[r2SCAN+U] BeCuO₂ (P4₂/mmc, no. 131): ΔEf = -1.90 eV per atom